Computed values

At the PBEsol level, a free-standing 2D crystal of molybdenum disulfide (isotropic in-plane strain of +4%) (remark: without LO-TO splitting) shows a maximum zone-center phonon frequency (no LO-TO splitting) of 452 cm-1.

According to PBE+U, lithium silver manganese oxide (Li₃AgMn₂O₆) [No. 12] has a V/N of 10 Å³/atom.

According to LDA, NiAgPt₂ intermetallic [No. 123] (at the lattice parameters of NiAgCu₂) has a D(E) averaged from about 0.2 eV below to about 0.2 eV above E_F of 1.162 states/eV per atom and a maximum site-projected spin moment of 0.000 μ_B.

According to PBE, Nb₂Co₃Ag intermetallic [No. 166] (ε_[11̄00] = -1.5%, uniaxial) has a calculated electronic band gap of 0.0 eV.

According to RPBE, iron nickel boride (FeNiB) [No. 69] (biaxial ε_∥ = -1.5%, (100) plane) has a calculated electronic band gap of 0.0 eV.

At the revPBE level, cobalt zirconium silicide (Co₂ZrSi₆) [No. 164] shows a calculated electronic band gap of 0.0 eV.

According to r²SCAN+rVV10+SOC, Nb₄V₂C₃N₃ [No. 156] (biaxial ε_∥ = +3%, (112̄0) plane) has a calculated electronic band gap of 0.0 eV.

At the HSE06 level, hafnium niobium titanium oxide (HfNbTi₂O₈) [No. 35] (+3% shear deformation between [100] and [001]) shows a net spin moment of 0.1 μ_B/atom.

At the rSCAN level, cesium cobalt bromide (Cs₃CoBr₅) [No. 140] (+2% biaxial strain in (001), no Poisson relaxation) shows a calculated electronic band gap of 2.1 eV.

According to MS2, PtAgCuAl intermetallic [No. 216] (at the lattice parameters of NiAgCuAl) has a D(E) averaged from about 0.2 eV below to about 0.2 eV above E_F of 0.286 states/eV per atom and an average electron speed at the Fermi level of 11.40 10⁵ m/s.

At the PBE level, SnHg3S3Te [Pmm2] shows a D(E) averaged from about 0.2 eV below to about 0.2 eV above E_F of 0.246 states/eV per atom.

Experiment gives unstrained SiC (3C, F-43m) a smallest direct gap of 6.0 eV (298 K). At the GW (G0W0@PBE) level, 4H-silicon carbide (ε_[0001] = -0.5%, uniaxial) shows a calculated E_g^dir of 4.357 eV.